Computed values

Within optB86b-vdW on r2SCAN geometries, Sb diffusion by exchange with a vacancy in hexagonal tungsten carbide (P-6m2) (on W's site, paired with a vacancy of W) (remark: the same calculation in r2SCAN missed its lab check) is found to have an activation energy of diffusion at a fixed vacancy concentration of 3.38 eV.